Computed values

TaZrS$_4$ [P2/m, monoclinic], 2D sheet, 1 ML; LDA; density of states within about 0.2 eV of the Fermi level: 0.377 states/eV per atom
CoCu(11$\bar{2}$0) surface [P$\bar{6}$m2, hexagonal], film 3.7 angstroms in thickness; optB86b-vdW; density of states within about 0.2 eV of the Fermi level: 1.159 states/eV per atom; spin polarisation near the Fermi level: -65.38 %; largest spin moment on one atom: 1.883 μB
Ru$_2$Ni$_2$Cu [C2/m, monoclinic]; PBE; density of states within about 0.2 eV of the Fermi level: 1.152 states/eV per atom
HfMoN$_2$(11$\bar{2}$0) surface [P$\bar{6}$m2, hexagonal], film 8.8 angstroms in thickness; PBE; density of states within about 0.2 eV of the Fermi level: 0.433 states/eV per atom
bcc Mo(1 1 0) surface, film 4.5 angstroms in thickness; PBE; density of states within about 0.2 eV of the Fermi level: 1.076 states/eV per atom
MoN(10$\bar{1}$0) surface [P6$_3$/mmc, hexagonal], film 4.9 angstroms in thickness; r²SCAN; density of states within about 0.2 eV of the Fermi level: 0.479 states/eV per atom
CsCl-type ScCd(1 1 0) surface, film 14.8 angstroms in thickness; PBEsol; density of states within about 0.2 eV of the Fermi level: 1.269 states/eV per atom
MgPb(0 0 1) surface [C2/m, monoclinic], film 10.7 angstroms in thickness; RPBE; density of states within about 0.2 eV of the Fermi level: 0.485 states/eV per atom
B2 CoFe [Pm$\bar{3}$m, cubic]; revPBE; density of states within about 0.2 eV of the Fermi level: 0.611 states/eV per atom; mean Fermi velocity: 4.341 10⁵ m/s; spin polarisation near the Fermi level: -50.23 %; largest spin moment on one atom: 2.799 μB; vs experiment: ordered moment = 3 μB (CuZn type, for Fe, ordered state)
FeRh, (110)-oriented film, approximately 11 Å thick, with Mg on the outermost Fe sites; PBEsol; density of states within about 0.2 eV of the Fermi level: 0.644 states/eV per atom; spin polarisation near the Fermi level: -35.04 %; largest spin moment on one atom: 3.235 μB
PdNiSi2 [Pmn21], (010) surface, 5.4 Å film; LDA; density of states within about 0.2 eV of the Fermi level: 0.657 states/eV per atom
Cu2As [P4/nmm], (100) surface, 9.4 Å film; r²SCAN; density of states within about 0.2 eV of the Fermi level: 0.300 states/eV per atom